Computed values

1. orthorhombic BaCuMnSe3(110) surface in Cmcm, 3.8 Å slab: DFT-HSE06 net magnetic moment μ 0.67 μB per atom
2. La2CrGa6 in Fm-3m: DFT-HSE06 (remark: not the ground state) net magnetic moment μ 0.35 μB per atom
3. Zr2PdSi2 in Immm, (100) surface, 5.7 Å film: r2SCAN+SOC DOS near EF (about ±0.2 eV) 0.621 states/eV per atom
4. trigonal molybdenum mononitride in P3m1, Ru_Mo, 1/18 substitution: MACE-MPA-0 (machine-learned potential) substitution energy E_sub 1.76 eV
5. cubic Br6Cs2NaTi(110) surface in Fm-3m, 11.5 Å slab: DFT (LDA) workfunction 4.09 eV
6. monoclinic NbO12Ti5 in C2/m, neutral V_O (site 4 of 5), vs. pure elements, 36 atoms/cell: MACE-MPA-0 (machine-learned potential) formation energy E_f 5.07 eV
7. cubic CFe3Sn in Pm-3m, In_Sn, 1/8 substitution: DFT (LDA) DOS near EF (about ±0.4 eV) 1.223 states/eV per atom, largest atomic spin magnetic moment 0.001 μ_B
8. monoclinic O5Sc2Sr2(010) surface in C2/m, 8.2 Å slab: BLYP CBM depth below vacuum 0.45 eV
9. Ag6Al in R-3: DFT (LDA) volume 15.9 A^3/atom
10. monoclinic CeRuSn(010) surface in C2/m, 9.5 Å slab: DFT-r2SCAN surface energy σ 1.20 J/m^2
11. monoclinic CdS3TeZn3 in Cm, neutral Te_i, vs. pure elements, 32 atoms/cell: PET-MAD-S 1.6 (machine-learned potential) formation energy E_f 2.08 eV
12. MgZn2F6 in P-31m, (10-10) surface, 13.3 Å film: vdW-DF3-opt2 (remark: doubtful: it includes the strain energy of another functional's geometry) surface energy σ 0.82 J/m^2
13. V2In in I4/mmm, (110) surface, 11.2 Å film: DFT-r2SCAN surface energy σ 1.97 J/m^2
14. rhombohedral InO3Sb in R-3, atomically thin sheet, number of layers: 3: HSE06+D3(BJ) ionisation energy 6.20 eV
15. Sc5MoN6 in C2/m, (010) surface, 14.0 Å film: HSE12s (remark: doubtful: it includes the strain energy of another functional's geometry) surface energy σ 2.64 J/m^2
16. hexagonal N4NbW2Zr in P-6m2: r2SCAN+SOC DOS near EF (about ±0.2 eV) 0.197 states/eV per atom